{"compound": "cryolite (Na3AlF6)", "system": "Al-site Pb (PbAl), 1 in 4", "method": "r2SCAN meta-GGA", "total spin magnetic moment of the cell [μ_B]": 1, "maximum local spin moment [μ_B]": 0.235}
{"compound": "PdSe6Cl2", "space_group": "P21/c", "system": "Se-site P (PSe) (site 1 of 3), 1 in 24", "method": "r2SCAN+rVV10", "total spin magnetic moment of the cell [μ_B]": 1, "maximum local spin moment [μ_B]": 0.382}
{"compound": "AlBN2", "space_group": "P-4m2", "system": "neutral Al vacancy (VAl), 32-atom cell", "method": "DFT-LDA", "remark": "doubtful", "total spin magnetic moment of the cell [μ_B]": 0.234, "maximum local spin moment [μ_B]": 0.056}
{"compound": "MgNbOsGa", "space_group": "F-43m", "system": "Mg-site Sc (ScMg), 1 in 8", "method": "r2SCAN meta-GGA", "remark": "doubtful: the moment doesn't fit the electron count, so bands are partly filled on this k-mesh", "total spin magnetic moment of the cell [μ_B]": 0.771, "maximum local spin moment [μ_B]": 0.232}
{"compound": "hexagonal GaN", "system": "Ga-site Cu (CuGa), 1 in 18", "method": "HSE06 hybrid DFT", "total spin magnetic moment of the cell [μ_B]": 2, "maximum local spin moment [μ_B]": 0.757}
{"compound": "Ga5AlP5As", "space_group": "P3m1", "system": "neutral Ga vacancy (VGa) (site 1 of 5), 48-atom cell", "method": "LAK", "remark": "doubtful: the moment doesn't fit the electron count, so bands are partly filled on this k-mesh", "total spin magnetic moment of the cell [μ_B]": 1.221, "maximum local spin moment [μ_B]": 0.324}
{"compound": "Zn3Ga2Se6", "space_group": "R3", "system": "neutral Ga vacancy (VGa) (site 1 of 2), 44-atom cell", "method": "DFT (PBEsol)", "remark": "doubtful: the moment doesn't fit the electron count, so bands are partly filled on this k-mesh", "total spin magnetic moment of the cell [μ_B]": 2.204, "maximum local spin moment [μ_B]": 0.277}
{"compound": "La4MnOSe6", "space_group": "P63mc", "system": "Se-site S (SSe) (5-fold site), 1 in 12", "method": "MS-PBEl", "total spin magnetic moment of the cell [μ_B]": 10, "maximum local spin moment [μ_B]": 4.349}
{"compound": "stannite Cu2HgSnS4", "system": "Hg-site Co (CoHg), 1 in 4", "method": "TM", "total spin magnetic moment of the cell [μ_B]": 2.972, "maximum local spin moment [μ_B]": 2.244}
{"compound": "Al5As4Sb", "space_group": "Cm", "system": "neutral Al vacancy (site 5 of 5), 50-atom cell", "method": "DFT (PBEsol)", "remark": "doubtful", "total spin magnetic moment of the cell [μ_B]": 0.198, "maximum local spin moment [μ_B]": 0.026}
{"compound": "BaAl2O4", "space_group": "P6322", "system": "Al-site Fe (FeAl), 25% Fe", "method": "DFT (PBEsol)", "total spin magnetic moment of the cell [μ_B]": 5, "maximum local spin moment [μ_B]": 3.786}
{"compound": "KAg3CdC6N6", "space_group": "P312", "system": "neutral C vacancy, 34-atom cell", "method": "DFT (PBEsol)", "remark": "doubtful: it relaxed to a cell whose proportions differ from the given one's by over 8%", "total spin magnetic moment of the cell [μ_B]": 2, "maximum local spin moment [μ_B]": 1.417}
{"compound": "alpha-PbO", "space_group": "P4/nmm", "system": "Pb-site Y (YPb), 1 in 16", "method": "rVV10", "remark": "doubtful: the moment doesn't fit the electron count, so bands are partly filled on this k-mesh", "total spin magnetic moment of the cell [μ_B]": 0.852, "maximum local spin moment [μ_B]": 0.050}
{"compound": "hexagonal GeSb4Te7", "space_group": "P-3m1", "system": "Mo substituting for Sb (site 2 of 2), 1 in 12", "method": "r2SCAN+rVV10", "total spin magnetic moment of the cell [μ_B]": 3, "maximum local spin moment [μ_B]": 2.325}
{"compound": "cubic Mg2Ge", "system": "Mg-site Ir (IrMg), 1 in 32", "method": "DFT (PBEsol)", "remark": "doubtful: the moment doesn't fit the electron count, so bands are partly filled on this k-mesh", "total spin magnetic moment of the cell [μ_B]": 1.658, "maximum local spin moment [μ_B]": 0.461}
{"compound": "SrUO4", "space_group": "R-3m", "system": "O-site N (NO) (10-fold site), 1 in 16", "method": "PBEsol+U", "total spin magnetic moment of the cell [μ_B]": 1, "maximum local spin moment [μ_B]": 0.490}
{"compound": "fergusonite LuNbO4", "space_group": "C2/c", "system": "Fe substituting for Nb, 1 in 4", "method": "r2SCAN meta-GGA", "total spin magnetic moment of the cell [μ_B]": 3, "maximum local spin moment [μ_B]": 2.373}
{"compound": "Ti5Pt5Ge3Si2", "space_group": "R3m", "system": "Pt-site Au (AuPt) (site 2 of 5), 20% Au", "method": "r2SCAN+D3(BJ)", "total spin magnetic moment of the cell [μ_B]": 1, "maximum local spin moment [μ_B]": 0.778}
{"compound": "K2Cu3Ge5O14", "space_group": "P-1", "system": "neutral O vacancy (VO) (site 1 of 7), 48-atom cell", "method": "r2SCAN meta-GGA", "remark": "doubtful", "total spin magnetic moment of the cell [μ_B]": 6}
{"compound": "stannite-type Cu2ZnSiTe4", "system": "Si-site Nb (NbSi), 1 in 4", "method": "vdW-DF-C09", "remark": "doubtful: the moment doesn't fit the electron count, so bands are partly filled on this k-mesh", "total spin magnetic moment of the cell [μ_B]": 0.778, "maximum local spin moment [μ_B]": 0.701}
{"compound": "NpSi3", "space_group": "P4/mmm", "system": "neutral Si vacancy (VSi) (site 2 of 2), 32-atom cell", "method": "HSE06 hybrid DFT", "remark": "doubtful", "total spin magnetic moment of the cell [μ_B]": 0.707}
{"compound": "Rb2AgCl7", "space_group": "C2/m", "system": "neutral Cl vacancy (VCl) (next to 2 Cl), 40-atom cell", "method": "r2SCAN meta-GGA", "total spin magnetic moment of the cell [μ_B]": 1, "maximum local spin moment [μ_B]": 0.358}
{"compound": "beta-As2Te3", "space_group": "R-3m", "system": "Te-site Cr (CrTe) (3-fold site), 1 in 21", "method": "r2SCAN+rVV10", "remark": "doubtful: the moment doesn't fit the electron count, so bands are partly filled on this k-mesh", "total spin magnetic moment of the cell [μ_B]": 3.381, "maximum local spin moment [μ_B]": 3.426}
{"compound": "beta-Li3PO4", "space_group": "Pmn21", "system": "N substituting for O (site 3 of 3), 1 in 16", "method": "r2SCAN meta-GGA", "total spin magnetic moment of the cell [μ_B]": 1, "maximum local spin moment [μ_B]": 0.562}
{"compound": "alpha-KB3H8", "system": "B-site C (CB) (4-fold site), 1 in 12", "method": "mBJ", "total spin magnetic moment of the cell [μ_B]": 1, "maximum local spin moment [μ_B]": 0.280}
{"compound": "chalcopyrite AgAlTe2", "system": "Al-site Fe (FeAl), 25% Fe", "method": "r2SCAN+rVV10", "total spin magnetic moment of the cell [μ_B]": 5, "maximum local spin moment [μ_B]": 3.636}
{"compound": "MgZrF6", "space_group": "Fm-3m", "system": "Zr-site Ta (TaZr), 1 in 4", "method": "optB86b-vdW", "total spin magnetic moment of the cell [μ_B]": 1, "maximum local spin moment [μ_B]": 0.777}
{"compound": "CoC4N2H4Cl2", "system": "C-site As (AsC) in a sheet, 1 in 8", "method": "r2SCAN+rVV10", "total spin magnetic moment of the cell [μ_B]": 5, "maximum local spin moment [μ_B]": 2.450}
{"compound": "In5Ga2As7", "space_group": "R3m", "system": "neutral Ga vacancy (site 2 of 2), 42-atom cell", "method": "DFT (PBEsol)", "remark": "doubtful: it relaxed to a cell whose proportions differ from the given one's by over 8%", "total spin magnetic moment of the cell [μ_B]": 1.232, "maximum local spin moment [μ_B]": 0.153}
{"compound": "In7NP6", "space_group": "Imm2", "system": "neutral In vacancy (VIn) (site 3 of 4), 28-atom cell", "method": "SCAN+rVV10", "remark": "doubtful: the moment doesn't fit the electron count, so bands are partly filled on this k-mesh", "total spin magnetic moment of the cell [μ_B]": 1.671, "maximum local spin moment [μ_B]": 0.647}
{"compound": "wurtzite MgTe", "system": "Te-site Si (SiTe), 1 in 18", "method": "r2SCAN meta-GGA", "total spin magnetic moment of the cell [μ_B]": 2, "maximum local spin moment [μ_B]": 0.754}
{"compound": "Ca2Ta2O7", "space_group": "Fd-3m", "system": "Na substituting for Ca, 1 in 8", "method": "DFT (PBEsol)", "total spin magnetic moment of the cell [μ_B]": 1, "maximum local spin moment [μ_B]": 0.334}